First-principles data

1. Al2NiPt in P4/mmm: SevenNet-0 (machine-learned potential) (remark: doubtful: it relaxed to a cell whose proportions differ from the given one's by over 8%) relative energy vs. the Fm-3m polymorph 28.07 meV per atom